Computed values

At the scalar-relativistic Hartree-Fock level, an isolated pair of neutral Re and Os atoms (lowest electronic state found, relative to the separate atoms) (remark: not checked against measurements) shows a pair interaction energy at an interatomic distance of 1 Å of 288.3 eV.
According to scalar-relativistic LDA, an isolated pair of neutral Re and Ir atoms (lowest electronic state found, relative to the separate atoms) (remark: not checked against measurements; lacks spin-orbit coupling, which matters here) has a pair interaction energy at an interatomic distance of 1.8 Å of -3.070 eV and a pair interaction energy at an interatomic distance of 2 Å of -5.611 eV.